Within PBEsol, β-BeO (-3% strain along [100], no Poisson relaxation) is found to have a mean electron mass of 0.60 electron masses.